CdMnTe2 (Cmmm), -2% biaxial strain in the (100) plane
functional: GGA-PBE
remark: doubtful
shortest center-to-vertex distance in the Mn coordination polyhedron: 2.906 Å
longest center-to-vertex distance in the Mn coordination polyhedron: 2.987 Å
strain along the (100) plane normal: 2.078 %

MnFe5 (P2/m)
functional: GGA-PBEsol
shortest center-to-vertex distance in the Mn coordination polyhedron: 2.401 Å
longest center-to-vertex distance in the Mn coordination polyhedron: 2.411 Å

MgMnS2 (#12)
functional: GGA-PBE
shortest center-to-vertex distance in the Mn coordination polyhedron: 2.590 Å
longest center-to-vertex distance in the Mn coordination polyhedron: 2.601 Å

Mn5O8 (C2/m)
functional: GGA-PBEsol
remark: doubtful: this method may have relaxed the cell to another structure than the given one
shortest center-to-vertex distance in the Mn coordination polyhedron: 1.860 Å
longest center-to-vertex distance in the Mn coordination polyhedron: 2.079 Å

ReMn2Cu3Al6 (C2/m)
functional: GGA-PBE
shortest center-to-vertex distance in the Mn coordination polyhedron: 2.564 Å
longest center-to-vertex distance in the Mn coordination polyhedron: 3.264 Å

MnI2 (#12)
functional: rev-vdW-DF2
shortest center-to-vertex distance in the Mn coordination polyhedron: 2.876 Å
longest center-to-vertex distance in the Mn coordination polyhedron: 2.896 Å

TiMnSi2 (#4)
functional: GGA-PBEsol
shortest center-to-vertex distance in the Mn coordination polyhedron: 2.262 Å
longest center-to-vertex distance in the Mn coordination polyhedron: 2.262 Å

CaMnTe2 (C2/m)
functional: GGA-PBE
shortest center-to-vertex distance in the Mn coordination polyhedron: 2.937 Å
longest center-to-vertex distance in the Mn coordination polyhedron: 2.964 Å